DFT results

When C27 Ta26 (R-3m) is calculated with r2SCAN meta-GGA, the mean atomic volume is 11.3 Å³/atom.